Sc4CuAg3 (P4/mmm) by r2SCAN → absorptive part of the interband relative permittivity at 0.5 eV 76, absorptive part of the interband relative permittivity at 0.75 eV 22, absorptive part of the interband relative permittivity at 1 eV 8.8, absorptive part of the interband relative permittivity at 1.25 eV 7.8, absorptive part of the interband relative permittivity at 1.5 eV 7.0, absorptive part of the interband relative permittivity at 2 eV 6.3